Computed values

| crystal | system | method | Ni-C distance in the transition state (breaking bond) [Å] | magnitude of the transition state's imaginary frequency (rigid slab) [cm-1] | net Bader charge on the adsorbate in the transition state [e] | zero-point correction to the forward barrier [eV] |
|---|---|---|---|---|---|---|
| reaction Ni(EtCp)2* → Ni(EtCp)* + (EtCp)* on Al/Ni-terminated NiAl(110) precovered with 11.0 H per nm² | simulation cell of 1.64 nm² in the surface plane | rev-vdW-DF2 | 2.01 | 12 | -0.59 | -0.09 |
| the reaction Ni(cyclo[CCHCHCHCH])(NO)* → Ni(NO)* + cyclo[CCHCHCHCH]* on Ni/Si-terminated NiSi(010) (axes b < a < c) | - | rev-vdW-DF2 | 3.20 | 35 | -2.94 | 0.01 |